Simulation summary

At the HSE06-D3(BJ)//r2SCAN+rVV10 level, the reaction Br* + H* → HBr(g) (recombinative desorption) at neighbouring atoms of two dimers in one row (Si-Br and Si-H) on otherwise unpassivated Si(001)-(2×1) (surface supercell of 2.36 nm²) (remark: not checked against measurements; the reference surface relaxed to a lower form) shows a reaction energy (to the separated products) of 2.78 eV.